The 19 O atoms (those within 4 Å of the defect) at an O vacancy with one H 4.2 Å away (charge +1; as H on metal; the missing O was bonded to 3 In and 1 Zn; the metals nearest to the vacant site are In at 2.0 Å, In at 2.3 Å, In at 2.5 Å, Zn at 2.6 Å and Zn at 2.6 Å) in amorphous In-Zn oxide (In:Zn = 1:1) was studied in r2SCAN meta-GGA (remark: not checked against measurements; a learned potential made the glass; without the cell's charged background, about 0.2 eV higher per unit of positive charge), where its mean initial-state O 1s core-level shift (CLS) in binding energy vs. the same atoms without the defect equals -0.04 eV.
Within r2SCAN meta-GGA, the 13 O atoms (those within 4 Å of the defect) at an O vacancy holding one H (charge -1; as H on metal; the missing O was bonded to 1 Ga and 3 Zn; nearest metals Ga at 1.8 Å, Zn at 2.0 Å, Zn at 2.0 Å, Zn at 2.6 Å and In at 3.3 Å) in amorphous In-Ga-Zn oxide (In:Ga:Zn = 1:3:6) (remark: not checked against measurements; a learned potential made the glass; it may ionize in a larger cell; metals trap two of the electrons, and in HSE06 such forms are almost never as stable as charge +1; without the cell's charged background, about 0.2 eV higher per unit of positive charge) is found to have a mean initial-state O 1s core-level shift (CLS) in binding energy vs. the same atoms without the defect of -0.03 eV.
The 11 O atoms (those within 4 Å of the defect) at an O vacancy (charge +2; the missing O was bonded to 4 In; nearest metals In at 2.0 Å, In at 2.5 Å, In at 2.9 Å, In at 3.0 Å and Zn at 3.2 Å) in amorphous indium-zinc oxide (5:1 In:Zn) was studied in r2SCAN meta-GGA (remark: not checked against measurements; a learned potential made the glass; includes a lasting rearrangement of the glass; without the cell's charged background, about 0.2 eV higher per unit of positive charge), where its mean initial-state O 1s core-level shift (CLS) in binding energy vs. the same atoms without the defect equals -0.05 eV.
Within r2SCAN meta-GGA, the 14 O atoms (those within 4 Å of the defect) at an O vacancy holding one H (charge +1; as H on metal; the missing O was bonded to 1 In and 2 Ga; nearest metals Ga at 2.1 Å, In at 2.5 Å, Ga at 2.6 Å, Ga at 3.2 Å and Ga at 3.4 Å) in a-InGaZnO (In:Ga:Zn = 1:4:1) (remark: not checked against measurements; a learned potential made the glass; without the cell's charged background, about 0.2 eV higher per unit of positive charge) is found to have a mean initial-state O 1s core-level shift (CLS) in binding energy vs. the same atoms without the defect of 0.14 eV.
The 12 O atoms (those within 4 Å of the defect) at an O vacancy holding one H (charge -1; as H on metal; the missing O was bonded to 2 In and 2 Zn; nearest metals Zn at 2.1 Å, Zn at 2.2 Å, In at 2.5 Å, In at 2.5 Å and In at 3.2 Å) in amorphous indium-zinc oxide (2:1 In:Zn) was studied in r2SCAN meta-GGA (remark: not checked against measurements; a learned potential made the glass; the structure isn't a minimum in HSE06; it may ionize in a larger cell; metals trap two of the electrons, and in HSE06 such forms are almost never as stable as charge +1; includes a lasting rearrangement of the glass; without the cell's charged background, about 0.2 eV higher per unit of positive charge), where its mean initial-state O 1s core-level shift (CLS) in binding energy vs. the same atoms without the defect equals 0.04 eV.
The 9 O atoms (those within 4 Å of the defect) at interstitial H (charge -1; as H on metal; nearest metals Zn at 1.6 Å, In at 1.9 Å, Zn at 2.2 Å, Zn at 3.1 Å and In at 3.2 Å) in amorphous indium-zinc oxide (1:5 In:Zn) was studied in r2SCAN meta-GGA (remark: not checked against measurements; a learned potential made the glass; usually not the lowest form at this charge; includes a lasting rearrangement of the glass; without the cell's charged background, about 0.2 eV higher per unit of positive charge), where its mean initial-state O 1s core-level shift (CLS) in binding energy vs. the same atoms without the defect equals 0.05 eV.
Within r2SCAN meta-GGA, the 102 O atoms in a-InGaZnO (In:Ga:Zn = 3:2:1) (defect-free, quenched sample 8) (remark: not checked against measurements; a learned potential made the glass) is found to have a mean initial-state O 1s core-level shift (CLS) of the 5 sites with 2 Ga and 1 Zn nearest neighbours, relative to the mean binding energy of all O sites of 0.05 eV, a mean initial-state O 1s core-level shift (CLS) of the 13 sites with 2 In and 1 Ga nearest neighbours, relative to the mean binding energy of all O sites of -0.23 eV, a mean initial-state O 1s core-level shift (CLS) of the 6 sites with 2 In and 2 Ga nearest neighbours, relative to the mean binding energy of all O sites of 0.42 eV, an average initial-state O 1s binding energy shift of the 10 atoms coordinated by 2 In, 1 Ga and 1 Zn relative to the overall O average of 0.10 eV, an initial-state ΔBE(O 1s), avg. of the 9 atoms bonded to 3 In vs. avg. of all O of -0.32 eV and a mean initial-state O 1s core-level shift (CLS) of the 9 sites with 3 In and 1 Ga nearest neighbours, relative to the mean binding energy of all O sites of 0.16 eV.
Within r2SCAN meta-GGA, the 11 non-hydroxyl O atoms (those within 4 Å of the defect) at interstitial H (charge +1; as a hydroxyl; nearest metals In at 2.6 Å, In at 2.6 Å, In at 2.6 Å, Ga at 2.7 Å and In at 2.8 Å) in amorphous In-Ga-Zn oxide (In:Ga:Zn = 3:1:1) (remark: not checked against measurements; a learned potential made the glass; includes a lasting rearrangement of the glass; without the cell's charged background, about 0.2 eV higher per unit of positive charge) is found to have a mean initial-state O 1s core-level shift (CLS) in binding energy vs. the same atoms without the defect of 0.04 eV.
Within r2SCAN meta-GGA, the 14 non-hydroxyl O atoms (those within 4 Å of the defect) at interstitial H (charge +1; as a hydroxyl; nearest metals Ga at 2.3 Å, Ga at 2.4 Å, Ga at 2.6 Å, Zn at 2.6 Å and Ga at 3.1 Å) in amorphous Ga-Zn oxide (Ga:Zn = 5:1) (remark: not checked against measurements; a learned potential made the glass; without the cell's charged background, about 0.2 eV higher per unit of positive charge) is found to have a mean initial-state O 1s core-level shift (CLS) in binding energy vs. the same atoms without the defect of 0.16 eV.
Within r2SCAN meta-GGA, the 16 O atoms (those within 4 Å of the defect) at an O vacancy with one H 2.5 Å away (charge -1; as H on metal; the missing O was bonded to 2 Ga and 1 Zn; the metals nearest to the vacant site are Ga at 1.4 Å, Zn at 1.6 Å, Ga at 2.9 Å, Ga at 3.4 Å and Zn at 3.4 Å) in a-InGaZnO (In:Ga:Zn = 2:3:1) (remark: not checked against measurements; a learned potential made the glass; metals trap two of the electrons, and in HSE06 such forms are almost never as stable as charge +1; without the cell's charged background, about 0.2 eV higher per unit of positive charge) is found to have a mean initial-state O 1s core-level shift (CLS) in binding energy vs. the same atoms without the defect of -0.13 eV.